First-principles data

HfO2(-111) (monoclinic), bare then modified, O ⟶ 2 F at 5.3 nm⁻², recoil ejection of HfF4 from the surface, kick along the outward normal to the group HfF4 as a whole with ligands that it shared with its neighbours, which has 3 Hf-O, 1 Hf-F and 4 F-Hf bonds to the surface and whose Hf lies 1.86 Å below the highest atom, 1.31 nm² cell at 0 K, one trajectory after a recoil of 15.76 eV, the departing fragment being the kicked atoms with any ligands that hung on them, less any that have broken away; r2SCAN molecular dynamics (remark: may be off, as the trajectory didn't conserve energy well); E_kin,n of the outgoing fragment at 153.32 fs: 2.90 eV; E_kin,n of the outgoing fragment at 189.13 fs: 2.23 eV; E_kin,n of the outgoing fragment at 228.13 fs: 1.73 eV; E_kin,n of the outgoing fragment at 272.27 fs: 1.52 eV
TiSi2 (Fddd), Y migration by the vacancy mechanism, on Ti's site, paired with a vacancy of Ti, axes a < b < c; PBEsol on r2SCAN geometries (remark: not checked against measurements; an upper bound; activation energies built on it missed their lab check); migration energy along [10-1]: 3.98 eV; upper limit on the migration energy for diffusion in all three dimensions: 3.98 eV; highest transition-state energy among the impurity hops, referenced to the ground-state impurity–vacancy complex: 3.50 eV
adsorbate-free W(110), band of the Mo-F stretch of F bonded to Mo and W (mixed with the W-F stretch of F bonded to Mo and W; 2 modes per cell) at the reacting site after the step MoF6 → MoF5* + F*, 1.1 nm² cell; DFT (PBEsol) (remark: not checked against measurements; the product may have lower forms); out-of-plane IR intensity per cell: 5.1 km/mol
cubic Y2O3 (Ia-3), Ge on Y's site next to Si on Y's site, charge +1, spin 1/2, on the Y site with 6 O at a mean 2.28 Å and the Y site with 6 O at a mean 2.28 Å, about C1 symmetry; DD-PBE0 on HSE06 geometries (remark: this charge is never the stable one); total spin population on the Ge atoms: 0.50 electrons; total spin population on the O atoms: 0.47 electrons; total spin population on the Si atoms: 0.00 electrons; total spin population on the Y atoms: 0.03 electrons